Simulation summary

crystal; symmetry; system; method; remark; E_f^eff (300 °C, stoichiometric) [eV]; Arrhenius formation energy at 300 °C in Mo-rich material (0.2 at.% excess Mo) [eV]; Arrhenius formation energy at 300 °C in Si-rich material (0.2 at.% excess Si) [eV]
tetragonal MoSi2; I4/mmm; interstitial Si, lowest-energy non-dumbbell interstitial found, in an open site; PBEsol + dilute-defect thermodynamics; "not checked against measurements; may not be converged with the cell's size"; 5.16; 6.82; 3.97